Calculated properties

Formula	Symmetry	System	Theory	Remark	Result
NiPd3Au3Al	C2/c	-	EAM (force field)	doubtful: it relaxed to a cell whose proportions differ from the given one's by over 8%	K0 157 GPa
orthorhombic SrCaNH	Imma, #74	-	HSE06 hybrid DFT	-	mixing energy relative to Sr2NH and Ca2NH in the Fd-3m structure 20.19 meV/atom
orthorhombic Ba2MgGa4Al3	C222, #21	germanium at the gallium position (site 3 of 3), 1/12 substitution	r2SCAN meta-GGA	-	cell length a 6.454 Å; cell parameter along the b axis 6.483 Å; c lattice constant 11.14 Å; average distance from the impurity site to the 5 nearest atoms 2.742 Å; relative change in volume per atom -0.311 %
CrPd6Ga	P4/mmm	Pt substituting for Pd (next to 4 Cr and 8 Pd), 1 in 24	MACE-MPA-0 (machine-learned potential)	-	substitution energy E_sub -0.34 eV